{"compound": "4H-SiC", "system": "nitrogen–oxygen defect pair (N_C–O_C), 4H polytype, charge 0, spin 1/2, on the hexagonal site of C and the quasi-cubic site of C, about Cs symmetry, nucleus: C with 4 Si at 1.89 to 1.91 Å, 3.4 Å from the atom with the most spin", "method": "DD-PBE0 on HSE06 geometries", "remark": "this charge is never the stable one", "A_iso(¹³C) [MHz]": 13.4, "dipolar part of the ¹³C hyperfine interaction, (A∥ − A_iso)/2 [MHz]": 0.35, "net unpaired spin inside the atomic Voronoi polyhedron [electrons]": 0.003}